Simulation summary

Compound & Symmetry & System & Theory & Mean electron effective mass [electron masses] \\
\hline
PbCaF₄ & R-3m, No. 166 & - & DFT-LDA & 0.85 \\
M'-yttrium tantalate & P2/c, No. 13 & -2.25% biaxial strain in (001), no Poisson relaxation & DFT (PBE) & 1.74 \\